First-principles data

[r2SCAN meta-GGA] In₂Y in Imma, orthorhombic: reflectance at a wavelength of 450 nm = 58 %, reflectance at a wavelength of 550 nm = 56 %, reflectance at a wavelength of 633 nm = 52 %, reflectance at a wavelength of 650 nm = 51 %
[r2SCAN meta-GGA] Ba4Pt3Ga in Pmm2: reflectance at a wavelength of 450 nm = 41 %, reflectance at a wavelength of 550 nm = 42 %, reflectance at a wavelength of 633 nm = 44 %, reflectance at a wavelength of 650 nm = 44 %
[r2SCAN meta-GGA] Zn₂Au₂Mg₂Y in R3̄m, rhombohedral: reflectance at a wavelength of 450 nm = 46 %, reflectance at a wavelength of 550 nm = 49 %, reflectance at a wavelength of 633 nm = 74 %, reflectance at a wavelength of 650 nm = 75 %
[r2SCAN meta-GGA] PdRh₃Sc₄ in R3̄m, rhombohedral: reflectance at a wavelength of 450 nm = 28 %, reflectance at a wavelength of 550 nm = 45 %, reflectance at a wavelength of 633 nm = 57 %, reflectance at a wavelength of 650 nm = 57 %